Compound; Case; Functional; Remark; a-axis lattice constant [Å]; Lattice constant c [Å]
wz-AlN with Hf and compensating vacancies on 18.8% and 6.25% of the cation lattice sites, respectively; unstressed, disorder represented by a single Al36Hf9N48 quasirandom cell; r2SCAN+rVV10; not checked against measurements; 3.218; 4.944